Q: What does SevenNet-l3i5 (machine-learned potential) give for neutral Sb on the As site (SbAs) in rhombohedral ordered Ga0.75Al0.25As0.25Sb0.75 (space group R3m, No. 160) (32-atom cell, chemical potentials of the pure elements)?
A: The formation energy is 0.53 eV.

Task: estimate the EAM (force field) result for the (0001) face of dhcp Co (space group P63/mmc, No. 194) (10.1 Å thick).
Answer: surface energy 2.31 J/m2
In the lab, Co (phase not stated) shows a mean surface energy of 2.282 J/m² (high temperature, printed temperature unit doubtful).

Task: estimate the GGA-PBEsol result for Pb at the Ag position (PbAg) in chalcopyrite AgGaSe2 (1/8 substitution).
Answer: calculated gap between filled and empty levels 0.000 eV

Q: What does GGA-PBE give for the (100) face of tetragonal HfO2 (space group P42/nmc, No. 137) (7.2 Å thick)?
A: The electron affinity is 2.09 eV.
Experiment gives HfO2 (phase not stated) an electron affinity of 2.5 eV.